With r²SCAN+rVV10, we obtain for the band of the Si-O stretch of OH bonded to Si (mixed with the bend of OH bonded to Si; motion of the slab's own bonds; 5 modes per cell) at the reacting site before the step O-H* + Ir(EtCp)(cod) → O-Ir(cod)* + EtCpH (cod = 1,5-cyclooctadiene) on SiO2(101) (α-cristobalite, 4.9 single silanols/nm²) (A_cell = 1.6 nm²) an average bond length for the stretching mode of 1.630 Å, a Cartesian harmonic force constant k coupling the two atoms along their bond of 26.4 eV/Å² and a band composition (share of the assigned motion) of 51 %.